Computed values

Calculations on TaNb3C2N2 [R-3m, #166] (under biaxial strain of -0.8% in the (0001) plane) with PBE yield a strain perpendicular to the (0001) plane of 0.722 %.

Calculations on BaTiO3 [C2221] (+0.5% uniaxial strain along [001]) with PBE yield a lattice constant a of 5.849 angstrom, a cell length b of 9.998 angstrom, a lattice parameter c of 14.21 angstrom, a ρ of 5.591 g/cm³, a mean distance to the closest neighbouring atom of 2.085 angstrom and a shortest bond length from O to its first coordination sphere of 1.856 angstrom. Experiment gives unstrained BaTiO3 (perovskite, P4mm) a density of 6.02 g/cm³.